At the DFT-r2SCAN level, the (01-18) surface plane of GaInAsP [R3m, no. 160] shows a surface energy of 0.60 J/m².
At the DFT-r2SCAN level, the (110) surface plane of NdSbO4 [C2/c, no. 15] shows a surface energy of 1.14 J/m².
At the DFT-r2SCAN level, the (100) surface of HgZn4Se4S [Imm2] shows a surface energy of 0.38 J/m².
At the DFT-r2SCAN level, the (201) surface plane of V2Hf2C3 [C2/m, no. 12] shows a surface energy of 2.45 J/m².
At the DFT-r2SCAN level, the (211) surface plane of TcTa7Ba8O16N8 [P4mm, no. 99] (remark: may be polar) shows a surface energy of 1.37 J/m².
At the r²SCAN+rVV10 level, the (110) surface plane of AlCdCuTe3 [C2221, no. 20] shows a surface energy of 0.52 J/m².
At the DFT-r2SCAN level, the (10-1) surface plane of InRb3O3 [P21/c, no. 14] shows a surface energy of 0.38 J/m².
At the DFT (LDA) level, the (001) surface plane of MoTa5 [P4/mmm, no. 123] shows a surface energy of 3.00 J/m².
According to DFT-r2SCAN, the (010) surface plane of PdNb3 [Cmmm, no. 65] has a surface energy of 2.24 J/m².
At the r²SCAN+rVV10 level, the (100) surface plane of SnBeAsP [Cc, no. 9] (remark: may be polar) shows a surface energy of 1.08 J/m².
According to r²SCAN+rVV10, the (01-15) surface plane of InCdPSe [R3m, no. 160] (remark: may be polar) has a surface energy of 0.85 J/m².
At the DFT-r2SCAN level, the (010) surface of CaTi2SnO6 [Amm2] shows a surface energy of 0.99 J/m².
At the DFT-r2SCAN level, the (100) surface of Ag18MnN6Se5O18 [P1] shows a surface energy of 0.45 J/m².
According to r²SCAN+rVV10, the (102) surface of stannite CuZn2GaSe4 [I-42m] has a surface energy of 0.59 J/m².
According to r²SCAN+rVV10, the (001) surface plane of UPrTe6 [Amm2, no. 38] has a surface energy of 0.18 J/m².
At the DFT-r2SCAN level, the (111) surface plane of PdSi64 [P-43m, no. 215] (remark: may be polar) shows a surface energy of 1.61 J/m².
According to r²SCAN+rVV10, the (112) surface of In5Bi3 [I4/mcm] has a surface energy of 0.52 J/m².
According to DFT-r2SCAN, the (101) surface of RbPd4S2 [P42/mnm] has a surface energy of 0.57 J/m².
According to r²SCAN+rVV10, the (010) surface of Zr3N2 [Immm] has a surface energy of 1.90 J/m².
According to r²SCAN+rVV10, the (001) surface of Y8As4S3 [C2/m] has a surface energy of 0.88 J/m².
At the DFT-r2SCAN level, the (010) surface of Sc7In3N2 [Cmmm] shows a surface energy of 0.82 J/m².
At the DFT-r2SCAN level, the (01-18) surface plane of YB [R-3m, no. 166] shows a surface energy of 1.14 J/m².
At the r²SCAN+rVV10 level, the (01-12) surface of CdSn2As2 [R-3m] shows a surface energy of 0.62 J/m².
At the DFT-r2SCAN level, the (10-11) surface plane of ordered PbTe0.5Se0.5 [R-3m, no. 166] shows a surface energy of 0.31 J/m².